Calculated properties

When stannite Cu2ZnGeS4 is calculated with PBEsol+D3(BJ), the E_form is -0.57 eV atom⁻¹.
When BaAg2HfSe4 in I222 is calculated with GGA-PBEsol, the E_form is -0.98 eV atom⁻¹.
When BaMg2Sb2 in I4/mmm is calculated with HSE (remark: doubtful: it includes the strain energy of another functional's geometry), the E_form is -0.88 eV atom⁻¹.
When RbMgP3O6 in R3 is calculated with r²SCAN+D3(BJ)-ATM, the E_form is -2.08 eV atom⁻¹.
When scheelite CaWO4 is calculated with HSE, the E_form is -2.67 eV atom⁻¹. Experimentally, it has a formation enthalpy of -1645.2 kJ/mol (single crystal, 298 K).
We ran LDA on K4PdP2S8 in P-1 (remark: doubtful: it includes the strain energy of another functional's geometry) and found that its E_form is -0.92 eV atom⁻¹.
When HfMo2Si6 in C222 is calculated with r²SCAN, the E_form is -0.42 eV atom⁻¹.
We ran GGA-PBEsol on Y3AgAl5 in P-62m and found that its E_form is -0.52 eV atom⁻¹.
When EuSi2 in I4/mmm is calculated with PET-OMat-S (machine-learned potential), the E_form is -0.05 eV atom⁻¹.
We ran GGA-PBEsol on InGa2AlSbAs3 in Amm2 and found that its E_form is -0.20 eV atom⁻¹.
When K6B2AsP3 in P1 is calculated with MACE-MPA-0 (machine-learned potential), the E_form is -0.40 eV atom⁻¹.
We ran rev-vdW-DF2 on WMoIrPt in Pmmm (remark: doubtful: it includes the strain energy of another functional's geometry) and found that its E_form is -0.29 eV atom⁻¹.